PET-OMAD-S (machine-learned potential) run on TiTaRuCu (space group F-43m, cubic) (remark: without LO-TO splitting) finished: highest zone-center phonon = 215 cm⁻¹
MACE-MPA-0 (machine-learned potential) run on Ir8Ge3Si (space group Pmm2) (remark: without LO-TO splitting) finished: highest zone-center phonon = 353 cm⁻¹